Calculated properties

crystal  symmetry  functional  energy of mixing from Zr3TiO8 and Hf3TiO8 in the I-42m structure [meV/atom]
Hf2ZrTiO8  #82  PBE  1.353